Computed values

| Crystal | Space group | Case | Theory | Remark | Result |
|---|---|---|---|---|---|
| ionizing electron–SnH₂(OH)₂ collision in the gas phase that yields the SnH₂(OH) cation, a neutral OH fragment and 2 free electrons | - | - | r²SCAN-D4//ωB97X-D3(BJ) | not checked against measurements | thermochemical threshold energy at 0 K 11.36 eV |
| bare Cu(111) slab | - | reaction RuO4 → RuO4* (between the inhibitors) at a full inhibitor layer of benzotriazole (bound by benzotriazole → C6H4N3* + ½ H2; 4.7 per nm²), 1.48 nm² supercell, gas pressure 10 Pa | transition-state theory on optB88-vdW//r²SCAN+rVV10 | not checked against measurements; from a constrained structure, not a true saddle; the adsorbed precursor is ionized, so this holds only at about one per cell; the inhibitors move aside, over an unknown barrier; the top may be a constrained point on the way into the layer; with estimated vibrations | log10 of the rate constant of the reaction from the adsorbed state in s⁻¹ (250 °C) -3.7 |
| gaseous OsCp2 | - | name: bis(cyclopentadienyl)osmium | ωB97M-V without VV10//ωB97X-D3(BJ) | - | dipole moment 0.00 D; mean static electronic polarizability 19.6 Å³ |
| gaseous MoF5(NCO)⁺ | - | doublet, cation of: pentafluoro(isocyanato)molybdenum | ωB97X-D3(BJ) | - | largest F-Mo-N angle 180 degrees |
| gaseous VF3⁺ | - | doublet, cation of: vanadium trifluoride | ωB97X-D3(BJ) | - | harmonic wavenumber (mode 1 of 6 in ascending order) 133 cm-1; harmonic wavenumber (mode 2 of 6 in ascending order) 196 cm-1; harmonic wavenumber (mode 3 of 6 in ascending order) 204 cm-1; harmonic wavenumber (mode 4 of 6 in ascending order) 830 cm-1; harmonic wavenumber (mode 5 of 6 in ascending order) 906 cm-1; harmonic wavenumber (mode 6 of 6 in ascending order) 908 cm-1 |
| gaseous CrI3 | - | name: chromium triiodide | B2GP-PLYP-D3(BJ)//ωB97X-D3(BJ) | not checked against measurements; includes a large, rough spin-orbit shift; spin-contaminated | vertical ionization energy 9.01 eV |
| amorphous SiO2 with 4.1 OH per nm² | - | reaction O-H* + HfI4 → O-HfI3* + HI, 1.45 nm² cell, gas at 10 Pa | transition-state theory on HSE06-D3(BJ)//r²SCAN+rVV10 | r2SCAN+rVV10 missed its lab check on sticking probabilities; one patch of a glass that a learned potential made; the adsorbed and transition states count from slightly different forms of the surface; the slab has a lower form | Arrhenius activation energy of the reaction from the adsorbed state (250 °C) 0.57 eV; log10 of the rate constant of the reaction from the adsorbed state in s⁻¹ (250 °C) 8.2 |
| free-standing wurtzite (P6_3mc) ZnO(0001) slab with 3 cation layers | - | 2×2 cell, with 1 × (O²⁻ added on the positive face and O²⁻ taken off on the negative face) per 36 Å² cell | r²SCAN+rVV10 | not checked against measurements | spacing between cation layers 1 and 2 (counted from the polarization's positive face) 2.600 Å; spacing between cation layers 2 and 3 (counted from the polarization's positive face) 2.594 Å |
| dissociation of an isolated SOF molecule into SF and O⁻ upon capture of a free electron | - | - | r²SCAN-D4//ωB97X-D3(BJ) | not checked against measurements | thermochemical threshold energy at 0 K 4.12 eV |
| OH-terminated amorphous HfO₂ (6.7 OH nm⁻²) | - | reaction HfCl4 → HfCl3* + Cl* at a full inhibitor layer of HCOOH (bound by HCOOH + OH* → CHO2* + H2O; 6.7 per nm²), less one molecule per cell,, 1.19 nm² supercell, gas pressure 10 Pa | transition-state theory on optB88-vdW//r²SCAN+rVV10 | not checked against measurements; from a constrained structure, not a true saddle; one patch of a glass that a learned potential made; other bonds change too; with estimated vibrations | log10 of the reverse rate constant in s⁻¹ (250 °C) -1.0 |
| OH-terminated amorphous Al₂O₃ (7.2 OH nm⁻²) | - | Mo(CO)6 adsorbed on a full inhibitor layer of isopropanol (bound by iPrOH + OH* → C3H7O* + H2O; 3.6 per nm²), 1.11 nm² supercell | ωB97M-V//r²SCAN+rVV10 | not checked against measurements; one patch of a glass that a learned potential made; the slab has a lower form | molecular adsorption energy (negative if bound) -0.58 eV |
| amorphous multicomponent oxide with In, Ga and Zn cations in a mole ratio of 5:1:3 | - | Zn atom (bonded to 4 O at 1.89 to 2.10 Å), defect-free quenched configuration #4 | r²SCAN with semicore states | such values missed their lab check; a learned potential made the glass | quadrupole coupling C_Q of ⁶⁷Zn -27.1 MHz |
| *Mo(NH₂)(HF)F → *Mo(NH₂)F + *HF on β-Mo₂N(001) (Mo/N-terminated) | - | - | optB88-vdW//rev-vdW-DF2 | this method puts whole depositions too far uphill | reaction energy (each species adsorbed separately) -0.01 eV |
| the gas-phase dissociative ionization e⁻ + SbFCl → SbCl + F⁺ + 2 e⁻ | - | - | r²SCAN-D4//ωB97X-D3(BJ) | not checked against measurements | thermochemical threshold energy at 0 K 21.91 eV |
| B₃Ru₇ | No. 186 | at the r2SCAN equilibrium geometry | DFT (PBEsol) | - | mean Fermi velocity 2.05 ×10⁵ m/s |
| Σ21 (4-21)[11-2] symmetric tilt grain boundary in L12 Al3Sc | - | - | DFT (PBEsol) | not checked against measurements | work of separation 2.35 J/m² |
| the gas-phase ion-pair formation e⁻ + MoO2Cl(OMe) → MoOCl(OMe)⁺ + O⁻ + e⁻ | - | - | r²SCAN-D4//ωB97X-D3(BJ) | not checked against measurements | thermochemical threshold energy at 0 K 13.11 eV |
| the gas-phase reaction GeCl3(NEtMe) → GeCl2(NEtMe) + Cl | - | - | PBE0-D3(BJ) | - | Ge-Cl distance to the leaving ligand in the reactant 2.146 Å; total Wiberg-Mayer bond order to the leaving ligand 0.83; relaxed force constant of the bond that breaks 235 N/m; Bader charge on the leaving ligand in the reactant -0.54 e; electronic dissociation energy to unrelaxed fragments 378 kJ/mol |
| amorphous InGaZnO₄ cooled from the melt at 270 K/ps | - | O atom (bonded to 3 In and 1 Ga; 3.02 Å from the defect) at an O vacancy holding two H (charge +2; as one H on metal and a hydroxyl; the missing O was bonded to 2 In and 1 Ga; nearest metals Ga at 1.8 Å, In at 2.4 Å, Zn at 2.9 Å, In at 3.0 Å and In at 3.7 Å) | r2SCAN meta-GGA | not checked against measurements; a learned potential made the glass; without the cell's charged background, about 0.2 eV higher per unit of positive charge; with the core hole its sign may differ | initial-state O 1s binding-energy shift (relative to its element's mean in the defect-free film) 0.59 eV; initial-state O 1s binding-energy shift (relative to the same atom without the defect) -0.04 eV |
| the third transition state in the aqueous cleavage of the Si-N bond of Si(OH)2-NH in the ring Si(OH)2NH(SiH2NH)2 (a cluster model of silicon nitride) by H3PO4 | - | 3 further explicit waters, etchant at 1 mol/L, associative path; at this point: Si-N breaks | B3LYP-D4/C-PCM | - | Si-N distance (bond to the leaving group) 2.668 Å; magnitude of the imaginary frequency 84 cm-1 |
| the gas-phase ion-pair formation e⁻ + Al(NCO)2 → Al(NCO)⁺ + NCO⁻ + e⁻ | - | - | r²SCAN-D4//ωB97X-D3(BJ) | not checked against measurements | thermochemical threshold energy at 0 K 8.95 eV |
| single Rh atom on free-standing graphene with a mono-H-terminated divacancy (4 rim atoms, one H each) | - | adsorption configuration, supercell of 74 atoms excluding the adatom | r²SCAN+rVV10 | - | work function (on the atom's side) 3.94 eV |
| Ga–Hf pair (neutral atoms, isolated) | - | ΔE = E_pair − ΣE_atom, lowest electronic state identified | scalar-relativistic r²SCAN | not checked against measurements | interaction energy (0.8 Å apart) 442.4 eV; interaction energy (0.9 Å apart) 266.8 eV |
| intermediate of the gas-phase silylation Ir(EtCp)(cod) + SiH4 → Ir(SiH3)(cod) + EtCpH | - | singlet, whose only reacting bonds are the old Ir-C and the new Ir-Si; EtCpH: 1-ethylcyclopentadiene, cod: 1,5-cyclooctadiene | PBE0-D3(BJ)//ωB97X-D3(BJ) | not checked against measurements | enthalpy at 298 K relative to the separated reactants 34.6 kJ/mol |
| amorphous indium-zinc oxide (1:1 In:Zn) | - | In atom (bonded to 5 O at 2.09 to 2.28 Å), defect-free quenched configuration #2 | r²SCAN with semicore states | such values missed their lab check, which had only other elements; a learned potential made the glass | quadrupole coupling C_Q of ¹¹⁵In 273 MHz |
| gas-phase dissociative ionization e⁻ + SbH2(vinyl) → SbH(vinyl) + H⁺ + 2 e⁻ | - | - | B2GP-PLYP-D3(BJ)//ωB97X-D3(BJ) | not checked against measurements | thermochemical threshold energy at 0 K 16.23 eV |
| β-Si3N4(0001) with 6.0 OH and 6.0 NH per nm² | - | reaction Mo(cht)(CO)3 → Mo(cht)(CO)2* + CO (Mo(cht)(CO)3 = tricarbonyl(cycloheptatriene)molybdenum), 1.50 nm² cell, gas at 10 Pa | transition-state theory on rev-vdW-DF2//r²SCAN+rVV10 | this method missed its lab check on sticking probabilities; a higher saddle may lie on the way; the slab has a lower form | log10 of the net rate per site in s⁻¹, ignoring competing reactions (150 °C) -12.8; log10 of the net rate per site in s⁻¹, ignoring competing reactions (250 °C) -10.7; log10 of the net rate per site in s⁻¹, ignoring competing reactions (350 °C) -9.2; log10 of the net rate per site in s⁻¹, ignoring competing reactions (450 °C) -8.1 |
| wurtzite ZnO with Mg on 25% of the cation sites | - | stress-free, one quasi-random Zn36Mg12O48 cell, single domain | r²SCAN+rVV10 | this method missed its lab check | piezoelectric constant d33 14.3 pm/V; piezoelectric constant d31 -6.8 pm/V; piezoelectric constant d15 -12.2 pm/V; piezoelectric constant d33,f of a clamped film (along c) 6.90 pm/V |
| Ca/Ta co-doped rocksalt GaN with 16.7% Ca and 8.33% Ta on the cation sites | - | fully relaxed, single Ga₃₆Ca₈Ta₄N₄₈ SQS | DFT (PBEsol) | not checked against measurements | lattice constant a 4.436 Å |
| IrAl (CsCl prototype), Σ3 (111)[11̄0] symmetric tilt grain boundary, Ir on Al site | - | 1 antisite/0.62 nm² | DFT (PBEsol) | not checked against measurements; the fracture surfaces are metastable | Rice-Wang change in the work of separation per antisite atom (negative if embrittling) (antisite atom at its most stable site on either fracture surface) 0.20 eV |
| reaction HF + SiH(SiH₃)₃ → SiF(SiH₃)₃ + H₂ in aqueous solution | - | un-ionized molecules at 1 M in pure water, without explicit solvation | PBE0-D3(BJ)/SMD//B3LYP-D4 | checked against only a few measurements; the continuum hydrates HF too weakly | Gibbs energy of reaction at 25 °C -56.1 kJ/mol |
| boron replacing one host atom in the outermost plane of the iridium (111) surface | - | B does not stay on-site when relaxed | BEEF-vdW on rescaled rev-vdW-DF2 geometries | the same calculation in rev-vdW-DF2 missed its lab check on pure metals | substitution energy (B taken from gaseous BH3 minus 3/2 H2, Ir returned to solid Ir) 0.09 eV; segregation energy (from the like site 4.4 Å deep, negative if this site is favored) -0.69 eV |